Calculated properties

paraelectric SnPS<sub>3</sub>, Se replacing P, sublattice concentration 1/8 by DFT (r2SCAN) => mean distance between the dopant and its 4 nearest neighbours 2.383 angstrom
AgBa<sub>6</sub>N (R-3), neutral Ag vacancy defect, 32-atom host supercell, chemical potentials taken from the elemental phases by r²SCAN+SOC (remark: doubtful: it includes the strain energy of another functional's geometry) => formation energy E<sub>f</sub> 0.36 eV
AlB2-type BaGa2 (P6/mmm), (11-20) surface, 17.5 Å film by hybrid DFT (HSE06) => calculated band gap E<sub>g</sub> 0.00 eV
PdFeSb<sub>4</sub> (P2<sub>1</sub>/c), (001) surface plane, film 6.4 angstroms in thickness by DFT (r2SCAN) => calculated band gap E<sub>g</sub> 0.00 eV
Ni<sub>2</sub>PdCo<sub>3</sub> (P4/mmm) by hybrid DFT (HSE06) => calculated band gap E<sub>g</sub> 0.00 eV
SnCoTcTi (F-43m) by MACE-MPA-0 (machine-learned potential) (remark: without LO-TO splitting) => maximum zone-center phonon frequency (no LO-TO splitting) 233 cm⁻¹
ScPd4Au3 (I4/mmm), (100) surface, 6.1 Å film by HISS => work function 4.63 eV
AlIn<sub>5</sub>As<sub>4</sub>Sb<sub>2</sub> (Pm) by PET-OMAD-S (machine-learned potential) => polycrystalline transverse sound velocity 2.094 km s⁻¹, θ<sub>D</sub> from the mean sound velocity 225.7 K
Ta<sub>5</sub>Ti<sub>2</sub> (I4/mmm), neutral C at an interstitial site, calculated in a cell of 35 atoms by BEEF-vdW => DOS near E<sub>F</sub> (about ±0.4 eV) 1.402 states/eV per atom
pyrite-type PdN<sub>2</sub>, Al replacing Pd, sublattice concentration 1/16 by DFT (r2SCAN) (remark: doubtful) => substitution energy -1.52 eV
Pt3Pd3Ge2Si (P-6) by r²SCAN+SOC => DOS near E<sub>F</sub> (about ±0.4 eV) 0.218 states/eV per atom
Tl2MnCl6 (Fm-3m) by evGW@r²SCAN => calculated band gap E<sub>g</sub> 3.64 eV
LaMnF5 (C2/c), neutral F vacancy (next to 1 La and 1 Mn), 28-atom cell by hybrid DFT (HSE06) (remark: not the ground state; doubtful: the run may have ended in a false, metastable or unconverged electronic or spin state) => cell spin magnetic moment 19 μ_B
HfZr3S6Se2 (P2/m) by rVV10 => compression modulus 38 GPa
SnAg<sub>2</sub>Pd<sub>3</sub> (P2/m), (001) surface plane, film 20.8 angstroms in thickness by rev-vdW-DF2 (remark: doubtful: it includes the strain energy of another functional's geometry) => specific surface energy 1.04 J m-2
In2Ga6P7As (Cm), neutral P-on-Ga antisite (site 4 of 4), 32-atom cell, from the pure elements by DFT (LDA) (remark: doubtful: it includes the strain energy of another functional's geometry) => formation energy E<sub>f</sub> 2.36 eV
SnPbO<sub>3</sub> (C2/c), N replacing O (site 1 of 3), sublattice concentration 1/24 by DFT (PBEsol) => cell spin magnetic moment 1 μ_B, highest spin moment of any atom 0.449 μ_B
IrPbCsH<sub>6</sub> (P3m1), neutral Cs vacancy defect, 72-atom host supercell, chemical potentials taken from the elemental phases by DFT (LDA) (remark: doubtful: it includes the strain energy of another functional's geometry) => formation energy E<sub>f</sub> 3.19 eV
Ga<sub>3</sub>RhLa (I4mm), neutral Ga-on-Rh antisite, 25-atom host supercell, chemical potentials taken from the elemental phases by SCAN+rVV10 (remark: doubtful: it includes the strain energy of another functional's geometry) => formation energy E<sub>f</sub> 0.37 eV
Cs<sub>4</sub>Ag<sub>2</sub>PBi (Amm2), neutral Ag vacancy defect, 32-atom host supercell, chemical potentials taken from the elemental phases by r²SCAN+D3(BJ)+SOC (remark: doubtful: it includes the strain energy of another functional's geometry) => formation energy E<sub>f</sub> 0.99 eV
Al<sub>3</sub>Ni (Pnma), Sn replacing Ni, sublattice concentration 1/8 by BEEF-vdW (remark: doubtful: it includes the strain energy of another functional's geometry) => substitution energy 3.67 eV
Y2ScInN4 (Pmm2) by r²SCAN+D3(BJ) => calculated band gap E<sub>g</sub> 0.98 eV
Cu<sub>2</sub>GeSeS<sub>2</sub> (Cc) by DFT (r2SCAN) => V/N 19.3 Å³ per atom
BiSc<sub>4</sub>Sb<sub>2</sub> (I-42d), neutral Bi vacancy defect, 28-atom host supercell, chemical potentials taken from the elemental phases by DFT (r2SCAN) => formation energy E<sub>f</sub> 3.24 eV
Ni<sub>2</sub>Co<sub>3</sub>Ru<sub>2</sub> (Cm), (010) surface plane, film 8.9 angstroms in thickness by DFT (PBEsol) (remark: doubtful) => work function 4.97 eV
CaLaSe2 (I41/amd), (001) surface, 14.8 Å film by PET-OMAD-S (machine-learned potential) => specific surface energy 0.43 J m-2
Li₂Ba₂ThS₅ (C2/m) by SevenNet-l3i5 (machine-learned potential) => V/N 25.6 Å³ per atom
Ti<sub>2</sub>HfSiO<sub>8</sub> (P2), N replacing O (next to 1 Si), sublattice concentration 1/16 by DFT (PBEsol) => cell spin magnetic moment 1 μ_B, highest spin moment of any atom 0.599 μ_B
AgYCa<sub>2</sub>Se<sub>4</sub> (P2/m), As replacing Se (next to 2 Ag, 3 Ca and 1 Y), sublattice concentration 1/16 by DFT (r2SCAN) => a 7.179 angstrom, b-axis lattice constant 4.147 angstrom, unit cell dimension c 7.186 angstrom, mean distance between the dopant and its 6 nearest neighbours 2.849 angstrom, per-atom volume change ΔV/V<sub>0</sub> -0.042 %
Y2Pt2In3 (C2/m), (110) surface, 11.9 Å film by DFT (PBEsol) => DOS near E<sub>F</sub> (about ±0.2 eV) 0.684 states/eV per atom
Mg<sub>2</sub>SiO<sub>4</sub> (Fddd), (001) surface plane, film 5.4 angstroms in thickness by DFT (r2SCAN) => valence band maximum below the vacuum level 7.15 eV
Co<sub>2</sub>CaSiGe (I4mm), neutral N at an interstitial site, 25-atom host supercell, chemical potentials taken from the elemental phases by r²SCAN+SOC => formation energy E<sub>f</sub> -0.07 eV